Simulation summary

formula; system; method; remark; result
AlH(CH3)2(ad) → Al(CH3)2(ad) + H(ad) on Al/Rh-terminated RhAl(110) precovered with 15.8 × 10¹⁴ Al atoms/cm²; 1.01 nm² cell; rev-vdW-DF2; "this method puts whole depositions too far uphill; the surface itself rearranges"; ΔE of reaction with adsorbates at infinite separation 0.23 eV
Zn2SnO4 (P4122) with 3.12% H substitution for O (1.5×10²¹ cm⁻³); periodic array of neutral dopants, site beside 3 Zn and 1 Sn, at the undoped r2SCAN lattice, site symmetry 1, no spin-orbit coupling; HSE06 on r²SCAN geometries; this method missed its lab check; theoretical shift in bandgap energy from the undoped to the doped crystal (host-like band edges) 0.145 eV
XeF2 adsorbed on the hydroxylated monoclinic HfO2 (001) surface (7.6 bridging OH/nm²); coverage 0.95 per nm², reacted: split into Xe (unbound) and 2 × F (on Hf), 2 Xe-F bonds opened; HSE06-D3//r²SCAN+rVV10; "not checked against measurements; other products may be lower"; energy change on reactive adsorption of the gas-phase molecule (negative if exothermic) -1.78 eV
amorphous In-Ga-Zn-O (In:Ga:Zn = 1:1:2); O atom (bonded to 1 In, 1 Ga and 2 Zn at 1.82 to 2.26 Å), defect-free, quenched sample 8; r2SCAN; "such values missed their lab check; a learned potential made the glass"; "¹⁷O NMR quadrupolar coupling parameter C_Q 4.64 MHz; asymmetry parameter of the nuclear quadrupole interaction 0.38"
SiH3(NMe2) adsorbed on Ge(110), with one H on each top Ge atom; coverage 0.74 per nm², intact; HSE06-D3//r²SCAN+rVV10; not checked against measurements; ΔE_ads (negative means binding) -0.44 eV
CH3CHCH2 adsorbed on the Pt (111) facet; -; r²SCAN+rVV10//rev-vdW-DF2; the same calculation in rev-vdW-DF2 missed its lab check on binding energies; "harmonic free energy of adsorption at 10 Pa and 200 °C -0.46 eV; harmonic free energy of adsorption at 10 Pa and 300 °C -0.18 eV; harmonic free energy of adsorption at 10 Pa and 400 °C 0.08 eV"
amorphous In-Ga-O with In:Ga = 1:5; "O atom (bonded to 3 Ga; 3.60 Å from the defect) at interstitial H (charge +1; as a hydroxyl; nearest metals Ga at 2.3 Å, In at 2.6 Å, Ga at 2.7 Å, In at 2.9 Å and In at 2.9 Å)"; LAK on r²SCAN geometries; "such values missed their lab check; a learned potential made the glass"; ¹⁷O NMR quadrupolar coupling parameter C_Q 5.74 MHz
HfS2, P-3m1 phase, with 11.1% of Hf replaced by Ta (1.7 × 10^21 cm^-3); bulk layered crystal, periodic array of neutral dopants, at the undoped r2SCAN+rVV10 lattice, no spin-orbit coupling; LAK on r²SCAN+rVV10 geometries; not checked against measurements; "spectral weight retained by the unfolded band at EF 76 %; tantalum admixture in the band at the Fermi energy 34 %; projected weight of the undoped band on the atom to be replaced, at the Fermi surface 8.4 %"